Calculated properties

crystal & symmetry & functional & remark & ΔE$_{mix}$ vs. Pmmm YSc$_{3}$N$_{4}$ and Pmmm YAl$_{3}$N$_{4}$ [meV/atom] \\
\hline
YSc$_{2}$AlN$_{4}$ & Pmmm, No. 47 & DFT (PBEsol) & doubtful: it includes the strain energy of another functional's geometry & 11.81 \\